{"formula": "Pd-substituted Ru(0001) with 25% Pd in the first atomic layer", "xc": "r²SCAN+rVV10", "remark": "the added element's arrangement is assumed", "d-band centre of top-layer Pd with respect to E_F [eV]": -2.82, "d-band centre of top-layer Ru with respect to E_F [eV]": -1.56}